Simulation summary

gas-phase dissociation SiMe3I → SiMe2I + CH3 by r2SCAN-D4//ωB97X-D3(BJ) (remark: not checked against measurements) -> bond dissociation energy D_0 3.55 eV
splitting of surface-bound BN into adsorbed boron and nitrogen atoms on Si-terminated tetragonal MoSi2(112) by rev-vdW-DF2 (remark: not checked against measurements; the surface itself rearranges; an adsorbed atom has sunk below the surface) -> reaction energy for separately adsorbed reactants and products -0.16 eV
polar orthorhombic (Pca21) Hf0.5Zr0.5O2 with Ti on 6.25% of the cation sites, single-domain (111) epitaxial film at -2% in-plane biaxial strain, single Hf15Zr15Ti2O64 SQS, 1 ∥ long axis, 3 ∥ polarization defined relative to the fluorite phase by DFT (r2SCAN) (remark: not checked against measurements) -> piezoelectric charge constant d33,f of a clamped film, perpendicular to the film plane -3.05 pm/V
silicon-I, Ga-Zn pair (Ga_{Si}–Zn_{Si}), spin-1/2 center with charge 0, near-Cs symmetry by DD-PBE0 on HSE06 geometries (remark: probably depends on the cell's size) -> total spin population on the Ga atoms 0.01 electrons, total spin population on the Si atoms 0.91 electrons, total spin population on the Zn atoms 0.08 electrons
theta-alumina, W interstitial (W_{i}), in the energetically most favorable arrangement on its migration route by DFT (r2SCAN) (remark: a rival form or path lies close; the supercell may bias an open shell's anisotropy; not checked against measurements) -> lowest principal elastic dipole moment at charge +2 and E_F = E_v (positive sign: defect expands the lattice) 19.9 eV, intermediate principal double-force moment of the defect (elastic dipole, positive = expansive), charge +2, Fermi level at the top of the valence band 29.0 eV, largest principal value of the elastic dipole tensor in charge state +2 with the Fermi level at the VBM (positive for lattice expansion) 34.2 eV
unsupported (0001) nanosheet of 6 cation layers taken from the wurtzite polymorph of AlN (P6_3mc), 2×2 cell, with 1 × (N³⁻ added on the positive face and N³⁻ taken off on the negative face) per 33 Å² cell by r2SCAN+rVV10 (remark: not checked against measurements) -> interlayer separation Δz between cation planes 1 and 2 (plane 1 at the positive polar surface) 2.479 Å, interlayer separation Δz between cation planes 2 and 3 (plane 1 at the positive polar surface) 2.484 Å, interlayer separation Δz between cation planes 3 and 4 (plane 1 at the positive polar surface) 2.483 Å, interlayer separation Δz between cation planes 4 and 5 (plane 1 at the positive polar surface) 2.484 Å, interlayer separation Δz between cation planes 5 and 6 (plane 1 at the positive polar surface) 2.459 Å
gas-phase reaction between MoO2F2 and SiH4 yielding the addition product MoH(O)(SiH3O)F2 by ωB97M-V//ωB97X-D3(BJ) -> Eckart-barrier tunneling enhancement factor at the highest saddle point at 100 °C 1.1, Eckart-barrier tunneling enhancement factor at the highest saddle point at 200 °C 1.1, Eckart-barrier tunneling enhancement factor at the highest saddle point at 300 °C 1, Eckart-barrier tunneling enhancement factor at the highest saddle point at 400 °C 1
Si0.5Ge0.5(100)-(2×1), one H per dimer atom, with 1.6 HCl nm⁻² adsorbed, removal of one surface atom as SiH2(g), surface unit cell of 1.23 nm² by r2SCAN+rVV10 (remark: not checked against measurements; a rebuilt layer, which a real surface needn't reach; an upper bound; one random arrangement of the alloy) -> removal energy at the easiest site found, with any ligands taken from the surface 4.60 eV
IGZO (InGaZnO4) [P2/m], Sn-vacancy pair (Sn_{Ga}–V_{O}), cations ordered, O site, first shell of 1 Ga + 3 In with mean distance 2.15 Å, m_tot = 0 μB at q = +3 and 1 μB at q = +2, metastable (not lowest-energy) state at q = +2 by DFT (r2SCAN) (remark: one charge is never the lowest (negative U); the pair isn't bound at some charges) -> total mass-weighted distortion ΔQ (+3/+2) 7.16 amu^½ Å, largest atomic displacement between the +3 and +2 charge states 0.71 Å
gas-phase reaction AuCl(PEt3) → AuCl + PEt3 by a collision-limit estimate on PBE0-D3(BJ) (remark: not checked against measurements) -> log10(k∞,max/s⁻¹) at 200 °C -15.9, log10(k∞,max/s⁻¹) at 300 °C -9.9, log10(k∞,max/s⁻¹) at 400 °C -5.7
α-cristobalite SiO2 (101) with silanol number α_OH = 4.9 nm⁻² (single silanols), surface O atom (bonded to Si, and to Sn of the adsorbate; 0.4 Å below the adsorbate-free surface's top heavy atom) beside the adsorbed product of the step O-Sn(NMe2)3* + O3 → O-Sn(NMe2)2(NMeCH2-OOOH)* (earlier: Sn(NMe2)4 binds at O-H and loses NMe2 as HNMe2), θ = 0.61 nm⁻² by r2SCAN+rVV10 (remark: the product may have lower forms) -> O–Si bond length 1.60 Å, O(surface)-Sn(adsorbate) bond distance 1.95 Å
bare C54-phase TiSi2(001), tricarbonyl(trimethylenemethane)ruthenium adsorbed on a full inhibitor layer of pyridine (bound by pyridine → C5H4N* + H*; 3.8 per nm²), less one molecule per cell,, 1.57 nm² surface unit cell by transition-state theory on r2SCAN+rVV10 (remark: not checked against measurements; the slab has a lower form; with estimated vibrations) -> k_B T² d ln k_des/dT for molecular desorption at 250 °C 0.54 eV, log10 A (s⁻¹), molecular desorption, 250 °C 17.6, base-10 logarithm of the rate constant for desorption of the intact molecule in s⁻¹ at 150 °C 11.1, base-10 logarithm of the rate constant for desorption of the intact molecule in s⁻¹ at 250 °C 12.3